Computed values

At the PBE level, a neutral interstitial hydrogen atom in titanium monosilicide (Cmmm) (supercell of 32 atoms, under silicon-rich conditions) (remark: doubtful: it includes the strain energy of another functional's geometry) shows a formation energy of 0.8 eV. According to PBE, ordered Mg0.5Cd0.25Zn0.25O (P3m1) has an elastic constant C13 of 80.03 GPa, an elastic constant C33 of 182.0 GPa and an elastic constant C44 of 31.10 GPa.